Calculations on In2GaAlO6 (#187) ((0001) in-plane biaxial strain of +3.6%) with PBE+D3(BJ) yield an atomic volume of 12.1 Å3/atom.